First-principles data

PET-OMAD-S (machine-learned potential) predicts that ordered Cd0.25Zn0.75Se (Cm, #8) has a volume of 23.8 Å³/atom.